Simulation summary

Within DFT-r2SCAN, an In atom (neighbours O at 2.03, 2.04, 2.13, 2.34 and 2.54 Å; nearest metal Zn at 3.28 Å; 2.59 Å from the defect) at an O vacancy (charge +1; the missing O was bonded to 1 In, 1 Ga and 2 Zn; nearest metals Ga at 1.8 Å, Zn at 2.1 Å, Zn at 2.5 Å, In at 2.6 Å and Ga at 3.5 Å) in amorphous InGaZnO4 (cooled at 3 K/ps) (remark: a learned potential made the glass; it may ionize in a larger cell; this form is never the stable one in HSE06) is found to have a s contribution to the local spin moment in the PAW sphere of 0.004 electrons, a p contribution to the atom's net spin in its projector augmented-wave (PAW) sphere of 0.000 electrons and a local d spin magnetization in the PAW sphere of 0.001 electrons.

Tricarbonyl(trimethylenemethane)ruthenium adsorbed on a full inhibitor layer of methanesulfonic acid (bound by MeSO3H → CH3SO3* + ½ H2; 5.7 per nm²), less one molecule per cell, on Ru(0001) (clean surface) (A = 1.57 nm² per cell) was studied in transition-state theory on optB88-vdW//r2SCAN+rVV10 (remark: not checked against measurements; with estimated vibrations), where its activation energy of non-dissociative desorption at 250 °C (Arrhenius) equals 0.68 eV, its decadic logarithm of the molecular desorption rate constant in s⁻¹ at 150 °C equals 9.5, its decadic logarithm of the molecular desorption rate constant in s⁻¹ at 250 °C equals 11.0 and its decadic logarithm of the molecular desorption rate constant in s⁻¹ at 350 °C equals 12.1.